compound & space group & case & expt. & method & result \\
\hline
ZrNi$_{2}$In$_{5}$ & I4/mmm & - & - & DFT-PBEsol & cell length a 4.312 Å; unit-cell parameter c 15.76 Å; crystallographic density D$_{x}$ 8.874 g/cm³; mean nearest-neighbour distance 2.719 Å \\
TiAg$_{3}$ & I4/mmm & - & - & DFT-PBEsol & cell volume per atom 16.5 Å³ per atom \\
CrAsS$_{4}$ & C2/m & starting from C2/m structure 1 & - & TASK & maximum atom-resolved spin moment 3.271 μ_B \\
double perovskite Ba2CdWO6 & Fm-3m & at 3 GPa & - & TASK & calculated band-gap energy 3.83 eV \\
Ga$_{3}$AlP$_{2}$As$_{2}$ & Fmm2 & (100)-plane biaxial strain: +1% & - & DD-r2SCANH & calculated band-gap energy 1.92 eV \\
MoPt$_{3}$ & R-3m & - & - & DFT-HSE06 & Debye temperature from elastic constants 276.5 K \\
CaSnS$_{3}$ & Cmcm & in the unit cell of SrSnS$_{3}$ & CaSnS3 (orthorhombic, Pnma): band gap = 1.72 eV (film) & HSE12+SOC & calculated direct band gap 1.575 eV \\
SrPdP$_{6}$ & C2/m & - & - & PET-OMat-S (machine-learned potential) & VRH shear modulus G 20.04 GPa; polycrystalline Young's modulus (Hill) 51.40 GPa; Voigt-Reuss-Hill Poisson ratio ν$_{VRH}$ 0.282; polycrystalline P-wave velocity 4.322 km s⁻¹; transverse sound velocity v$_{t}$ of the polycrystalline aggregate 2.380 km s⁻¹; Debye temperature from elastic constants 280.6 K \\
PdPbS$_{4}$ & P2/m & - & - & HSE06+D3(BJ) & calculated band-gap energy 0.00 eV \\
SnZnSe$_{2}$ & P6$_{3}$mc & - & - & DFT-r2SCAN & calculated direct band gap 0.939 eV \\
Cr$_{3}$CoAl$_{4}$ & P4/mmm & - & - & PET-OMat-S (machine-learned potential) & VRH shear modulus G 75.32 GPa; polycrystalline Young's modulus (Hill) 187.7 GPa; elastic modulus C$_{11}$ 188.2 GPa; elastic modulus C$_{12}$ 76.42 GPa; elastic modulus C$_{13}$ 104.0 GPa; elastic modulus C$_{33}$ 164.3 GPa \\
Li$_{2}$MgZnN$_{2}$ & R3m & - & - & PET-OMat-S (machine-learned potential) & elastic modulus C$_{44}$ 97.26 GPa; Voigt-Reuss-Hill Poisson ratio ν$_{VRH}$ 0.199; polycrystalline P-wave velocity 7.698 km s⁻¹; transverse sound velocity v$_{t}$ of the polycrystalline aggregate 4.718 km s⁻¹; Debye temperature from elastic constants 715.0 K \\
PbMoF$_{6}$ & P312 & +1.5% [0001] uniaxial strain & - & DFT (LDA) & maximum atom-resolved spin moment 1.624 μ_B \\
higher manganese silicide Mn$_{4}$Si$_{7}$ & - & -0.8% [001] uniaxial strain & - & DFT-r2SCAN & mean ε$_{trans}$ 0.159 % \\
Ag2Cu7 & P-31m & - & - & DFT-PBEsol & K$_{0}$ 152 GPa \\
Li$_{3}$MoO$_{3}$Cl$_{3}$ & R3 & - & - & DFT-HSE06 & cell volume per atom 15.1 Å³ per atom \\
Ni$_{2}$MnGa & I4/mmm & - & Ni2MnGa (phase not stated): saturation moment per atom = 1.04 μB (ground-state moment) & DFT (LDA) & net magnetic moment μ 0.95 Bohr magnetons per atom \\
Gd$_{2}$CN$_{2}$O$_{2}$ & P-3m1 & (0001)-plane biaxial strain: +0.75% & - & PBEsol+U & net magnetic moment μ 2.00 Bohr magnetons per atom \\
Ti$_{3}$Cu$_{2}$In$_{3}$ & P-62m & - & - & DFT-HSE06 & DOS near E$_{F}$ (about ±0.2 eV) 0.375 states/eV per atom; degree of spin polarisation around E$_{F}$ -78.31 %; maximum atom-resolved spin moment 0.303 μ_B \\
SnC2O4 & C2/c & -0.5% biaxial strain in the (001) plane & - & GLLB-SC & calculated band-gap energy 3.86 eV \\
Cr$_{3}$Mo$_{3}$Si$_{2}$ & R-3 & +2% [1-100] uniaxial strain & - & DFT-r2SCAN & DOS near E$_{F}$ (about ±0.4 eV) 0.602 states/eV per atom; strain energy E$_{s}$ 5.348 meV atom⁻¹; uniaxial stress (+ tensile, − compressive) 6.598 GPa \\
WCu3Al2 & P63/mmc & - & - & SevenNet-0 (machine-learned potential) & K$_{0}$ 130 GPa \\
Fe3IrSi4 & R3 & - & - & MN15-L & net magnetic moment μ 0.50 Bohr magnetons per atom \\
Ca$_{4}$Ir$_{2}$Co$_{2}$AlGa & C2 & - & - & PBEsol+DMFT & calculated band-gap energy 0.00 eV \\